When Mo2SSeTe2 (space group P3m1, No. 156) is calculated with rev-vdW-DF2, the elastic constant C33 is 49.25 GPa, the elastic constant C44 is 16.51 GPa and the Poisson's ratio (Hill average) is 0.211.

When Al4As3InN2 (space group I-4m2, No. 119) is calculated with r2SCAN, the elastic constant C33 is 118.4 GPa, the elastic constant C44 is 54.98 GPa, the Poisson's ratio (Hill average) is 0.301, the Vickers hardness (empirical estimate) is 6.922 GPa, the longitudinal speed of sound in a polycrystal is 6.008 km/s and the transverse speed of sound in a polycrystal is 3.204 km/s.

When Zr5Zn (space group P4/mmm) is calculated with r2SCAN, the elastic constant C33 is 113.0 GPa, the elastic constant C44 is 64.65 GPa, the Poisson's ratio (Hill average) is 0.331, the longitudinal speed of sound in a polycrystal is 4.644 km/s, the transverse speed of sound in a polycrystal is 2.335 km/s and the elastic Debye temperature is 279.2 K.

When delafossite CuO2Sc (space group R-3m, No. 166) is calculated with r2SCAN, the elastic constant C33 is 395.3 GPa, the elastic constant C44 is 20.89 GPa, the Poisson's ratio (Hill average) is 0.352, the longitudinal speed of sound in a polycrystal is 6.857 km/s, the transverse speed of sound in a polycrystal is 3.280 km/s and the elastic Debye temperature is 470.6 K.

We ran HSE06 on GeNi2Pt2Si (space group P4mm, No. 99) and found that its elastic constant C33 is 376.0 GPa, its elastic constant C44 is 72.61 GPa, its Poisson's ratio (Hill average) is 0.352, its longitudinal speed of sound in a polycrystal is 4.931 km/s, its transverse speed of sound in a polycrystal is 2.357 km/s and its elastic Debye temperature is 335.7 K.

We ran PBEsol on Ir7Pd2 (space group P-62m, No. 189) (at the lattice parameters of Ni7Pd2) and found that its elastic constant C33 is 1389 GPa, its elastic constant C44 is 165.1 GPa, its Poisson's ratio (Hill average) is 0.372, its longitudinal speed of sound in a polycrystal is 6.848 km/s, its transverse speed of sound in a polycrystal is 3.095 km/s and its elastic Debye temperature is 458.7 K.

When Ru2YZn3 (space group P6/mmm, No. 191) is calculated with r2SCAN, the elastic constant C33 is 270.9 GPa, the elastic constant C44 is 59.38 GPa, the Poisson's ratio (Hill average) is 0.343, the longitudinal speed of sound in a polycrystal is 4.936 km/s, the transverse speed of sound in a polycrystal is 2.411 km/s and the elastic Debye temperature is 317.5 K.

We ran HISS on Al5Co4Ta (space group P4/mmm, No. 123) and found that its elastic constant C33 is 354.4 GPa, its elastic constant C44 is 170.4 GPa, its Poisson's ratio (Hill average) is 0.199, its longitudinal speed of sound in a polycrystal is 7.305 km/s, its transverse speed of sound in a polycrystal is 4.476 km/s and its elastic Debye temperature is 642.9 K.

When LiPt5 (space group P4/mmm, No. 123) is calculated with r2SCAN, the elastic constant C33 is 120.0 GPa, the elastic constant C44 is 66.03 GPa, the Poisson's ratio (Hill average) is 0.318, the longitudinal speed of sound in a polycrystal is 3.397 km/s, the transverse speed of sound in a polycrystal is 1.756 km/s and the elastic Debye temperature is 238.9 K.

We ran r2SCAN on IrNiP (space group P4/nmm) and found that its elastic constant C33 is 477.0 GPa, its elastic constant C44 is 69.15 GPa, its Poisson's ratio (Hill average) is 0.357, its longitudinal speed of sound in a polycrystal is 5.321 km/s, its transverse speed of sound in a polycrystal is 2.509 km/s and its elastic Debye temperature is 366.4 K.

When Ag2MgMoSe4 (space group I-4, No. 82) is calculated with r2SCAN (remark: not the ground state), the elastic constant C33 is 59.78 GPa, the elastic constant C44 is 15.16 GPa, the largest spin moment on one atom is 1.454 μB, the Poisson's ratio (Hill average) is 0.395, the longitudinal speed of sound in a polycrystal is 3.629 km/s and the transverse speed of sound in a polycrystal is 1.512 km/s.

When Ag3Ir2Sc3 (space group P-62m, No. 189) is calculated with HSE06, the elastic constant C33 is 186.5 GPa, the elastic constant C44 is 46.38 GPa, the Poisson's ratio (Hill average) is 0.315, the longitudinal speed of sound in a polycrystal is 4.253 km/s, the transverse speed of sound in a polycrystal is 2.212 km/s and the elastic Debye temperature is 278.5 K.

We ran HSE06 on AgNbSi2 (space group P4/nmm, No. 129) and found that its elastic constant C33 is 233.0 GPa, its elastic constant C44 is 83.33 GPa, its Poisson's ratio (Hill average) is 0.276, its longitudinal speed of sound in a polycrystal is 6.237 km/s, its transverse speed of sound in a polycrystal is 3.470 km/s and its elastic Debye temperature is 461.9 K.

When Mg2Zn4SeTe5 (space group P3m1) (on the lattice of Cd2Zn4SeTe5) is calculated with PBEsol, the elastic constant C33 is 84.55 GPa, the elastic constant C44 is 13.81 GPa, the Poisson's ratio (Hill average) is 0.323, the longitudinal speed of sound in a polycrystal is 3.725 km/s, the transverse speed of sound in a polycrystal is 1.906 km/s and the elastic Debye temperature is 207.4 K.

When In2Ta3V3 (space group I4mm, No. 107) is calculated with PBEsol, the elastic constant C33 is 215.1 GPa, the elastic constant C44 is 93.34 GPa, the Poisson's ratio (Hill average) is 0.283, the longitudinal speed of sound in a polycrystal is 4.787 km/s, the transverse speed of sound in a polycrystal is 2.633 km/s and the elastic Debye temperature is 341.5 K.

We ran PBEsol on MgMnZn (space group P4/nmm, No. 129) and found that its elastic constant C33 is 101.3 GPa, its elastic constant C44 is 50.74 GPa, its Poisson's ratio (Hill average) is 0.271, its longitudinal speed of sound in a polycrystal is 5.267 km/s, its transverse speed of sound in a polycrystal is 2.953 km/s and its elastic Debye temperature is 400.9 K.